DFT results

Mg₃Ti₉O₂₀ (P1); r2SCAN+U; band gap pressure coefficient: -13.5 meV/GPa; computed V(dE_g/dV): 2.36 eV; computed volume deformation potential of the minimum direct band gap: 2.85 eV; slope of ln(magnetic moment) vs. ln(volume): -0.08; inverse volume compressibility: 174 GPa
Sr₃PtIn₃Ge₂ (P6̄2m); r2SCAN meta-GGA; enthalpy of formation: -0.71 eV atom⁻¹